First-principles data

Sr3La2Sb4 in P2_1, #4 was studied in r²SCAN, where its crystal density equals 5.35 g/cc, its energy relative to competing phases equals 34 meV atom⁻¹ and its cohesive energy E_c equals 3.97 eV per atom.

CoTa2O7 in P-1, #2 was studied in r2SCAN+U+rVV10, where its crystal density equals 7.98 g/cc and its energy relative to competing phases equals 75 meV atom⁻¹.

EuPtTiTe5 in Pm, #6 was studied in r²SCAN, where its crystal density equals 7.11 g/cc, its energy relative to competing phases equals 132 meV atom⁻¹, its cohesive energy E_c equals 3.82 eV per atom and its electronic density of states at the Fermi level N(E_F) equals 0.54 per eV per atom.

Within r²SCAN, MnAl12 in Im-3, #204 is found to have a crystal density of 3.03 g/cc, an energy relative to competing phases of 3 meV atom⁻¹, a cohesive energy E_c of 3.63 eV per atom and an electronic density of states at the Fermi level N(E_F) of 0.29 per eV per atom.

LaFeSi2 in Cmcm, #63 was studied in r²SCAN, where its crystal density equals 5.60 g/cc, its energy relative to competing phases equals 3 meV atom⁻¹, its cohesive energy E_c equals 5.06 eV per atom and its electronic density of states at the Fermi level N(E_F) equals 0.39 per eV per atom.

Within r²SCAN, Ti4CO4 in C2/m is found to have a crystal density of 4.70 g/cc, an energy relative to competing phases of -18 meV atom⁻¹, a cohesive energy E_c of 6.84 eV per atom and an electronic density of states at the Fermi level N(E_F) of 0.38 per eV per atom.

Cu4PtO5 in P4_2/m, #84 was studied in r2SCAN+U+rVV10, where its crystal density equals 7.89 g/cc.

Within r²SCAN, Cu3VO6 in P-1, #2 is found to have a crystal density of 5.03 g/cc, an energy relative to competing phases of 60 meV atom⁻¹ and a cohesive energy E_c of 4.63 eV per atom.

Within r²SCAN, SrLa in P-3 is found to have a crystal density of 3.99 g/cc, a cohesive energy E_c of 2.83 eV per atom and an electronic density of states at the Fermi level N(E_F) of 0.97 per eV per atom.

EuHfF7 in P2_1, #4 was studied in r²SCAN, where its crystal density equals 5.37 g/cc, its energy relative to competing phases equals 18 meV atom⁻¹ and its cohesive energy E_c equals 5.66 eV per atom.

Within r2SCAN+rVV10, BiB2Se6 in P2/c, #13 is found to have a crystal density of 4.71 g/cc, an energy relative to competing phases of 39 meV atom⁻¹ and a cohesive energy E_c of 3.68 eV per atom.

Within r2SCAN+rVV10, Sn2OS3 in P2_1/m, #11 is found to have a crystal density of 4.53 g/cc, an energy relative to competing phases of 88 meV atom⁻¹ and a cohesive energy E_c of 3.96 eV per atom.

Within r²SCAN, Ca3NbO5 in P2_1/c, #14 is found to have a crystal density of 4.13 g/cc, an energy relative to competing phases of 61 meV atom⁻¹ and a cohesive energy E_c of 6.10 eV per atom.

La2Fe3Sn5 in Pmma, #51 was studied in r²SCAN, where its crystal density equals 7.34 g/cc, its energy relative to competing phases equals 51 meV atom⁻¹, its cohesive energy E_c equals 4.21 eV per atom and its electronic density of states at the Fermi level N(E_F) equals 0.48 per eV per atom.

Within r2SCAN+rVV10, millerite (NiS) is found to have a crystal density of 5.52 g/cc, a cohesive energy E_c of 4.47 eV per atom and an electronic density of states at the Fermi level N(E_F) of 0.406 per eV per atom. In experiments on NiS (R3m), the density is 5.5 g/cm³ (rhombohedral) and the cohesive energy is 4.12 eV per atom (millerite).

Within r²SCAN, BeAlBON2 in R3m, #160 is found to have a crystal density of 3.55 g/cc, an energy relative to competing phases of 267 meV atom⁻¹ and a cohesive energy E_c of 6.06 eV per atom.